CH₂CO* fragmentation step giving CH₂* + CO* on an Ni(111) slab by r2SCAN+rVV10//rev-vdW-DF2 (remark: the same calculation in rev-vdW-DF2 missed its lab check) -> activation barrier from the adsorbed reactant 0.43 eV, energy of the transition state relative to the gas-phase reactant -1.22 eV
the reaction CCC* → C2* + C* on Rh(211) by RPBE//rev-vdW-DF2 -> activation barrier from the adsorbed reactant 1.01 eV
reaction Ru(Cp)* → Ru(cyclo[CCHCHCHCH])* + H* on Ru/Si-terminated CsCl-type RuSi(110) by rev-vdW-DF2 (remark: this method missed its lab check) -> activation barrier from the adsorbed reactant 1.44 eV
splitting of surface-bound MoOBr₄ into surface-bound MoOBr₃ and one bromine adatom on the molybdenum/silicon-terminated (110) face of tetragonal MoSi₂ by r2SCAN+rVV10//rev-vdW-DF2 (remark: the same calculation in rev-vdW-DF2 missed its lab check; the barrier may be too low, as DFT didn't follow the whole path) -> activation barrier from the adsorbed reactant 0.40 eV, energy of the transition state relative to the gas-phase reactant -5.39 eV